{"compound": "monoclinic Hf0.5Zr0.5O2, space group P21/c, doped with praseodymium (12.5% of cation sites) and containing 3.12% compensating oxygen vacancies", "system": "stress-free, one quasi-random Hf14Zr14Pr4O62 cell", "method": "r2SCAN+rVV10", "Q_Bader(Pr), mean [e]": 2.22, "Q_Bader(Hf), mean [e]": 2.71, "Q_Bader(Zr), mean [e]": 2.67, "Q_Bader(O), mean [e]": -1.36}